Calculated properties

When NaLa2TlSe3S (space group C2/m) (C2/m chemical order, 50% hetero-pairs) is calculated with HSE06 hybrid DFT, the formation energy is -1.79 eV per atom.
We ran PET-OMat-S (machine-learned potential) on PbHgS2 (space group P3m1) and found that its formation energy is -0.31 eV per atom.
We ran PET-OMat-S (machine-learned potential) on Li4LuSc3Te8 (space group C2/m) and found that its formation energy is -1.18 eV per atom.
We ran r2SCAN meta-GGA on WGeO4 (space group Pnna) (remark: doubtful: it includes the strain energy of another functional's geometry) and found that its formation energy is -1.95 eV per atom.